HSE predicts that intermetallic Zr4Pd4LiAg3 (Imm2) (remark: doubtful: the cell and its end members may not have kept one structure) has an energy of mixing from ZrPdAg and ZrPdLi in the I4mm structure of -9.938 meV/atom.